Simulation summary

When a freestanding sheet of Sn2TaS4Se2 in C2/m, no. 12 (1 ML) is calculated with DFT-LDA, the calculated VBM–CBM gap is 0.00 eV.

We ran r²SCAN+D3(BJ) on F substituting for O (site 2 of 8) in AlGa3SiO8 in Cm, no. 8 (site fraction 1/16) and found that its calculated widest band gap in the vicinity of the Fermi level is 3.535 eV and its calculated E_gap (HOMO-LUMO) is 0.000 eV.

When LaAg8Cu4 in C2/m is calculated with DFT (PBEsol), the mean density of states in a window of roughly ±0.4 eV centred on EF is 0.355 states/eV per atom.

When Pd substituting for Rh (next to 2 Cu, 6 Mg and 6 Rh) in CuRh6Mg5 in C2/m, no. 12 (site fraction 1/12) is calculated with r2SCAN meta-GGA, the ΔE_sub is -0.69 eV.

When a neutral Pd-on-Ti antisite defect in PdTi4S8 in I-4m2, no. 119 (26-atom host supercell) is calculated with HSE06 hybrid DFT, the calculated E_gap (HOMO-LUMO) is 0.195 eV and the calculated widest band gap in the vicinity of the Fermi level is 0.200 eV.

When a (11-20)-oriented LaLi2NaP2 surface in P-3m1, no. 164 (10.7 Å thick film) is calculated with DFT (PBEsol), the surface energy γ is 0.95 J m-2.

When a freestanding sheet of CuAs2Se in P3m1, no. 156 (2L) is calculated with r²SCAN+D3(BJ) (remark: doubtful), the work function φ is 4.34 eV.

When Ba2SrAg in Pnma is calculated with r2SCAN meta-GGA, the mean density of states in a window of roughly ±0.4 eV centred on EF is 1.174 states/eV per atom.